First-principles data

- Cd2GeTe4 (space group P-42m): r2SCAN+rVV10 density 5.66 g/cm³, energy above competing phases 35 meV/atom, cohesive energy 2.67 eV/atom
- HfOI$_{2}$ (space group Immm): r2SCAN meta-GGA density 6.10 g/cm³, energy above competing phases 178 meV/atom, cohesive energy 4.83 eV/atom
- CoPt$_{2}$ (space group P6$_{3}$mc): DFT (PBEsol) density 18.00 g/cm³, states at Fermi level 0.98 per eV per atom
- AuHf$_{18}$Sn$_{5}$O$_{48}$ (space group P2): r2SCAN meta-GGA density 9.04 g/cm³, energy above competing phases 57 meV/atom, cohesive energy 6.95 eV/atom, states at Fermi level 0.00 per eV per atom
- ArHgXe$_{34}$ (space group P$\bar{6}$m2): rev-vdW-DF2 density 3.66 g/cm³, energy above competing phases 8 meV/atom
- RhTlInPb (space group C222$_{1}$): r2SCAN meta-GGA density 10.72 g/cm³, energy above competing phases 113 meV/atom, cohesive energy 3.34 eV/atom, states at Fermi level 0.43 per eV per atom
- KCr$_{27}$S$_{42}$ (space group P$\bar{3}$): r2SCAN meta-GGA density 3.36 g/cm³, energy above competing phases 54 meV/atom, cohesive energy 4.13 eV/atom, states at Fermi level 0.31 per eV per atom
- Y$_{4}$Ta$_{12}$O$_{35}$Se (space group P1), nonmagnetic calculation: r2SCANh density 8.08 g/cm³
- AlTaCl$_{8}$ (space group C2/m): r2SCAN+rVV10 density 3.06 g/cm³, energy above competing phases 23 meV/atom, cohesive energy 3.97 eV/atom
- CsTi9N12 (space group C2/m): r2SCAN meta-GGA density 4.17 g/cm³, cohesive energy 6.16 eV/atom, states at Fermi level 0.271 per eV per atom
- YCuO$_{2}$ (space group P2$_{1}$/m), nonmagnetic calculation: r2SCAN+U density 4.83 g/cm³
- Ca$_{7}$Ge$_{2}$S$_{6}$ (space group R$\bar{3}$m): r2SCAN meta-GGA density 2.94 g/cm³, energy above competing phases 28 meV/atom, cohesive energy 4.72 eV/atom
- Sm$_{3}$Fe$_{4}$Ge$_{13}$ (space group Pm$\bar{3}$n), nonmagnetic calculation: r2SCAN meta-GGA density 7.84 g/cm³, states at Fermi level 0.434 per eV per atom
- TiTaVIr$_{3}$Ge$_{2}$Bi (space group Cm): r2SCAN meta-GGA density 12.26 g/cm³, energy above competing phases 84 meV/atom, cohesive energy 5.97 eV/atom
- KNb$_{2}$CS$_{2}$ (space group P$\bar{3}$m1): r2SCAN meta-GGA density 4.89 g/cm³, cohesive energy 5.65 eV/atom, states at Fermi level 0.213 per eV per atom
- MgCrO4 (space group P3121): r2SCAN meta-GGA density 2.40 g/cm³, energy above competing phases 92 meV/atom, cohesive energy 4.95 eV/atom
- Cr$_{22}$VReO$_{72}$ (space group Cm): r2SCAN+rVV10 density 3.19 g/cm³, energy above competing phases 59 meV/atom, cohesive energy 4.80 eV/atom
- W10Ge10Si9 (space group Amm2): r2SCAN meta-GGA density 10.73 g/cm³, energy above competing phases 55 meV/atom, cohesive energy 5.63 eV/atom, states at Fermi level 0.14 per eV per atom
- CsPaS$_{3}$ (space group Pm$\bar{3}$m): r2SCAN+rVV10 density 5.23 g/cm³, cohesive energy 5.22 eV/atom
- Sc3AlO6 (space group R-3): r2SCAN+rVV10 density 3.92 g/cm³, energy above competing phases -1 meV/atom, cohesive energy 7.13 eV/atom
- Ti$_{4}$MoN$_{5}$ (space group I4/m): r2SCAN meta-GGA density 6.19 g/cm³, energy above competing phases 47 meV/atom, cohesive energy 6.45 eV/atom, states at Fermi level 0.40 per eV per atom
- BaYCuTe$_{3}$ (space group Cmcm): r2SCAN meta-GGA density 5.89 g/cm³, energy above competing phases -29 meV/atom, cohesive energy 4.29 eV/atom
- NiRu$_{2}$Al$_{3}$ (space group P$\bar{3}$m1): r2SCAN meta-GGA density 7.43 g/cm³, energy above competing phases 6 meV/atom, cohesive energy 5.45 eV/atom, states at Fermi level 0.21 per eV per atom
- Mg3Zn7F20 (space group P2/m): r2SCAN meta-GGA density 4.45 g/cm³, energy above competing phases 1 meV/atom, cohesive energy 4.06 eV/atom
- Ce5Sn4 (space group P63/mcm): r2SCAN meta-GGA density 7.23 g/cm³, energy above competing phases 55 meV/atom, cohesive energy 4.41 eV/atom, states at Fermi level 1.40 per eV per atom
- TiZn2Al (space group P4/mmm): r2SCAN meta-GGA density 5.78 g/cm³, energy above competing phases -13 meV/atom, cohesive energy 3.16 eV/atom, states at Fermi level 0.35 per eV per atom
- Sc2BiTe (space group Pbcm): r2SCAN+rVV10 density 6.69 g/cm³, energy above competing phases -16 meV/atom, cohesive energy 4.48 eV/atom, states at Fermi level 0.49 per eV per atom
- Cs$_{2}$PtTe$_{2}$S (space group P1): r2SCAN+rVV10 density 5.83 g/cm³, energy above competing phases 28 meV/atom, cohesive energy 3.54 eV/atom
- Ca$_{2}$ZnO$_{3}$ (space group Immm): r2SCAN meta-GGA density 4.17 g/cm³, energy above competing phases 152 meV/atom, cohesive energy 4.89 eV/atom
- CoBe (space group Pm-3m), no spin: r2SCAN meta-GGA density 6.65 g/cm³, cohesive energy 4.43 eV/atom, states at Fermi level 1.128 per eV per atom; vs observed: CoBe (Pm-3m): density 6.307 g/cm³ (X-ray density)
- Li$_{6}$Mo$_{2}$Te$_{3}$Se$_{4}$ (space group C2): r2SCAN+rVV10 density 4.94 g/cm³, cohesive energy 3.62 eV/atom
- PtTi$_{13}$O$_{28}$ (space group C2): r2SCAN+U density 4.34 g/cm³, energy above competing phases 27 meV/atom